First-principles data

crystal  system  method  remark  core-level C 1s binding-energy shift (relative to C bonded to 3 H and C in gaseous Sr(C5Me5)2) [eV]
α-cristobalite SiO2(101) with 4.9 Q³ silanols/nm²  C atom (bonded to 3 H and C; one of 10 alike) of intact adsorbed Sr(C5Me5)2, coverage 0.61 per nm²  PBEsol ΔSCF on r²SCAN+rVV10 geometries  not checked against measurements; at best metastable, as a reacted form is lower  -1.06